Calculated properties

Calculations on the (0001) surface of Mn6Ge2B (P-62m) (ending in Mn3B over Mn3Ge2) with r2SCAN yield an electron work function of 3.31 eV. With r2SCAN, we obtain for the (001) face of orthorhombic Pr-Ni-In compound PrNi₂In (Pmma) (top layer In, then Pr) an electron work function of 3.68 eV. With r2SCAN, we obtain for the (001) surface of Sc3Cu4Si4 (Immm) (ending in ScSi2 over Sc) an electron work function of 4.63 eV. Calculations on the (100) surface of CoPt3 (Pm-3m) (ending in CoPt over 2 Pt) with r2SCAN yield an electron work function of 5.12 eV. With r2SCAN, we obtain for the (110) face of monoclinic Ni₁₉Ge₁₂ (nickel germanide) (C2) (top layer Ni₆Ge₂, then NiGe₂) an electron work function of 4.85 eV. Calculations on the (110) face of RhMn₃N antiperovskite (top layer MnRhN, then 2 Mn) with r2SCAN yield an electron work function of 4.15 eV. With r2SCAN+rVV10, we obtain for the (010) face of orthorhombic Si₂Se (Cmcm) (top layer Se, then Si) an electron work function of 4.75 eV. Calculations on the (011) face of MnP-type iron monophosphide (Pnma) (top layer P, then Fe) with r2SCAN yield an electron work function of 5.18 eV. Calculations on the (100) face of tetragonal U-Fe-Ga compound UFeGa₅ (P4/mmm) (top layer 3 Ga, then UFeGa₂) with r2SCAN yield an electron work function of 4.43 eV. With r2SCAN, we obtain for the (001) surface of La5Ag4Zn (P4/mmm) (ending in La over Zn) an electron work function of 3.01 eV. With r2SCAN, we obtain for the (100) face of monoclinic Cu-Al compound CuAl (C2/m) (top layer Al, then Cu) an electron work function of 4.41 eV. With r2SCAN, we obtain for the (0001) surface of ZrAuGa (P-6m2) (ending in half a plane of Zr over Au) an electron work function of 2.90 eV. With r2SCAN, we obtain for the (11-20) face of hexagonal LuCo₃B₂ (lutetium cobalt boride) (P6/mmm) (top layer half a layer of Co, then LuCoB₂) an electron work function of 4.21 eV. With r2SCAN, we obtain for the (10-11) face of hexagonal TiTa₂AlC₂ (titanium tantalum aluminum carbide) (P6₃/mmc) (top layer Al (out of AlC), then Ta, Ta, C (out of AlC), Ti, C, AlC and Ta) an electron work function of 4.19 eV. With r2SCAN, we obtain for the (110) face of L12 ZnPt₃ (top layer half a layer of Pt, then PtZn) an electron work function of 5.01 eV. Calculations on the (011) face of orthorhombic Cu-Ag compound Cu₇Ag (Pmmm) (top layer Cu, then Cu and Cu) with r2SCAN yield an electron work function of 4.47 eV. Calculations on the (100) face of orthorhombic La-Rh-Au compound La₂RhAu (Amm2) (top layer LaAu, then LaRh) with r2SCAN yield an electron work function of 3.17 eV. With r2SCAN, we obtain for the (111) face of orthorhombic BaRu₂Ge₂ (barium ruthenium germanide) (Fddd) (top layer Ba, then Ge) an electron work function of 2.93 eV. With r2SCAN, we obtain for the (110) face of tetragonal MgNi₂O₄ (magnesium nickel oxide) (I4₁/amd) (top layer Mg, then 2 O) an electron work function of 4.44 eV. With r2SCAN, we obtain for the (101) surface of Fe3Co4Si (I4/mmm) (ending in half a plane of Si over Co) an electron work function of 4.44 eV. Calculations on the (11-20) surface of Sc6IrTe2 (P-62m) (ending in Sc over 2 Sc and IrTe2) with r2SCAN yield an electron work function of 3.28 eV. With r2SCAN, we obtain for the (11-20) face of rhombohedral W-Mo compound WMo₃ (R-3m) (top layer 2 Mo, then WMo) an electron work function of 4.57 eV. With r2SCAN, we obtain for the (010) face of monoclinic molybdenum tetraphosphide (C2/c) (top layer 2 P, then 2 P) an electron work function of 5.31 eV. With r2SCAN, we obtain for the (001) face of orthorhombic Co₂SrGeN (Cmcm) (top layer half a layer of SrGe, then Co) an electron work function of 2.80 eV.